Computed values

With HSE06 ΔSCF on r²SCAN+rVV10 geometries, we obtain for a surface Hf atom (bonded to 6 O, and to O of the adsorbate; 1.8 Å below the adsorbate-free surface's top heavy atom) beside intact adsorbed MoO2Cl2 on OH-terminated m-HfO2(-111) (terminal OH: 2.3 nm⁻², bridging OH: 2.3 nm⁻²) (surface coverage 0.76 nm⁻²) (remark: its lab check passed, but had no case like this; less sure for a transition metal in a compound) a XPS chemical shift of Hf 4f7/2 from the substrate component of 0.09 eV.